Task: estimate the r2SCAN result for MgAgIn (No. 189).
Answer: interband ε2 (0.5 eV) 109, interband ε2 (0.75 eV) 58, interband ε2 (1 eV) 45, interband ε2 (1.25 eV) 30, interband ε2 (1.5 eV) 29 and interband ε2 (2 eV) 27